crystal & space group & case & theory & remark & principal component of A(⁶⁷Zn) with the smallest absolute value [MHz] & zinc-67 hyperfine interaction along the principal axis of intermediate coupling strength [MHz] & ⁶⁷Zn A-tensor principal value (largest by magnitude) [MHz] \\
\hline
wurtzite OZn & - & lithium–sodium complex (LiZn–NaZn), charge -1, spin 1/2, about C1 symmetry, nucleus: Zn with 4 O at 1.94 to 2.01 Å, 2.01 Å from the atom with the most spin & HSE06 & the isotropic part lacks core polarization & -13.7 & -18.3 & -21.0 \\
rutile O$_2$Sn & - & zinc–hydrogen complex (Zn$_\text{Sn}$–H$_\text{i}$), charge 0, spin 1/2, about C1 symmetry, nucleus: Zn with 4 O at 1.95 to 2.18 Å, part of the defect, 2.35 Å from the atom with the most spin & HSE06 & the isotropic part lacks core polarization & -3.11 & -3.49 & -3.78 \\
GaInO$_4$Zn & P2/m, No. 10 & vacancy–vacancy complex (VO–VO), Ga and Zn ordered in rows, charge +1, spin 1/2, on the O site with 3 In and 1 Zn at a mean 2.12 Å and the O site with 3 In and 1 Zn at a mean 2.12 Å, about C2h symmetry, nucleus: Zn with 4 O at 1.93 to 2.17 Å, 3.75 Å from the atom with the most spin, mean of 2 alike & HSE06 & this charge is never the stable one; the isotropic part lacks core polarization & 14.9 & 15.1 & 21.3 \\
diamond-cubic Ge & Fd-3m, No. 227 & zinc at an interstitial site (Zn$_\text{i}$), at the measured lattice, charge +1, spin 1/2, about Td symmetry, nucleus: Zn with 10 Ge at 2.56 to 2.88 Å, part of the defect and with the most spin & HSE06 & probably depends on the cell's size; the isotropic part lacks core polarization & 853 & 853 & 853 \\